With DFT (PBEsol), we obtain for monoclinic Al2Ga2NPAs2 [C2, #5] a formation energy of -0.4 eV/atom. Calculations on orthorhombic CaNi2O5 [Pmmn, #59] with DFT (PBEsol) (remark: doubtful; without LO-TO splitting) yield a highest zone-center phonon of 791 cm-1. Calculations on the (10-10) surface of BaRh2Sb [R-3m] (5.2 Å film) with DFT (r2SCAN) yield a density of states within about 0.2 eV of the Fermi level of 0.787 states/eV per atom. Calculations on a selenium atom occupying a boron lattice site (3-fold site) in orthorhombic UFe2B6 [Immm, #71] (1 in 18) with PBEsol+SOC (remark: doubtful) yield a density of states within about 0.4 eV of the Fermi level of 0.831 states/eV per atom, a net spin moment of the cell of 2.351 μB, a largest spin moment on one atom of 0.745 μB and a largest orbital moment on one atom, in size of 0.630 μB.